When USeTe [Pnma] is calculated with LDA, the density of states within about 0.4 eV of the Fermi level is 2.230 states/eV per atom, the spin polarisation near the Fermi level is 91.02 % and the largest spin moment on one atom is 1.896 μB. When Pt substituting for Au (site 1 of 3) in AuSnSb [R3] (1 in 12) is calculated with r2SCAN-L, the density of states within about 0.4 eV of the Fermi level is 0.487 states/eV per atom.